Within r²SCAN, LaHfGa (P4/nmm) is found to have a net magnetization of 0.00 μ_B/atom.
Within r²SCAN, Ca3Pd2Al9 (Immm) is found to have a second-order elastic constant C44 of 49.1 GPa, a second-order elastic constant C55 of 59.9 GPa and a second-order elastic constant C66 of 61.8 GPa.